1. tetragonal SrTiO3, migration of the Al interstitial, triply positive: DFT (r2SCAN) (remark: this method missed its lab check) migration barrier (in all three dimensions) 0.42 eV
2. zincblende ZnSe, migration of the B interstitial, singly positive: DFT (r2SCAN) migration barrier (in all three dimensions) 0.58 eV
3. zincblende GaP, migration of the C interstitial, net charge 0: hybrid DFT (HSE06) migration barrier (in all three dimensions) 0.92 eV
4. β-Ga2O3, migration of the N interstitial, singly positive, unpaired electrons: 2: CCSD(T) embedded in RPA+ (remark: If the spin changes on the way, to 0 unpaired electrons, the barrier in r2SCAN could be as low as 1.16 eV, or lower if opposite spins part; If the spin changes on the way, to 0 unpaired electrons, the barrier in HSE06 could be as low as 1.17 eV, or lower if opposite spins part; In r2SCAN, in the smaller cell, this record's own spin lies at only 1.11 eV at the highest saddle of the path with 0 unpaired electrons; this method missed its lab check) migration barrier (along [0 1 0]) 1.84 eV
5. corundum Al2O3, migration of the Mn interstitial, triply positive, unpaired electrons: 2: DFT (r2SCAN) (remark: If the spin changes on the way, to 4 unpaired electrons, the barrier in r2SCAN could be as low as 2.45 eV; In HSE06 the form with 4 unpaired electrons is 0.11 eV lower, and its own barrier is 2.27 eV; this method missed its lab check) migration barrier (in all three dimensions) 3.64 eV
6. scheelite-type SrMoO4 in I41/a, Sr migration by the vacancy mechanism, charge: 2, path: the easiest: r2SCAN on a learned potential's paths migration barrier 1.86 eV
7. 4H-SiC, vacancy-mediated Ge diffusion on the Si sublattice, doubly negative, unpaired electrons: 2: DFT (r2SCAN) migration barrier (within the (0 0 1) plane) 3.04 eV, top of the highest hop in which the guest moves 2.85 eV, upper bound on the migration barrier (in all three dimensions) 4.13 eV
8. tetragonal SnO, migration of the Mn interstitial, doubly positive, unpaired electrons: 5: DFT (r2SCAN) migration barrier (within the (0 0 1) plane) 0.45 eV, upper bound on the migration barrier (in all three dimensions) 0.96 eV
9. Sr3SmRhO6 in R-3c, O migration by the vacancy mechanism, charge: -2, path: the easiest: HSE06 on a learned potential's paths migration barrier 0.91 eV
10. rocksalt MgO, vacancy-mediated Al diffusion on the Mg sublattice, singly negative: RPA+ on HSE06's orbitals (remark: this method missed its lab check) migration barrier (in all three dimensions) 2.22 eV
11. β-Si3N4, migration of the Ag interstitial, net charge 0, unpaired electrons: 1: RPA+ on HSE06's orbitals (remark: The program warned of lost_moment; this method missed its lab check) migration barrier (along [0 0 1]) 0.06 eV
12. hexagonal BN, migration of the W interstitial, doubly positive, unpaired electrons: 2: hybrid DFT (HSE06) migration barrier (within the (0 0 1) plane) 1.94 eV
13. Si, N migration by the vacancy mechanism, diamond-cubic, on Si's site, paired with a vacancy of Si, charge 0, unpaired electrons: 1: hybrid DFT (HSE06) (remark: The program warned of excitonic_instability at the lowest form or on the highest hop, so an electronic state may not be the lowest; this method missed its lab check) migration barrier (in all three dimensions) 3.30 eV
14. zincblende BAs, migration of the Au interstitial, singly negative: hybrid DFT (HSE06) (remark: this method missed its lab check) migration barrier (within the (1 1 -1) plane) 1.78 eV
15. wurtzite ZnO, vacancy-mediated N diffusion on the O sublattice, singly positive: hybrid DFT (HSE06) migration barrier (within the (0 0 1) plane) 1.58 eV, top of the highest hop in which the guest moves 1.18 eV
16. Cs2MnVS4 in No. 70, vacancy-mediated Cs self-diffusion, ion charge: 1, path: the easiest: HSE06 on a learned potential's paths migration barrier 0.53 eV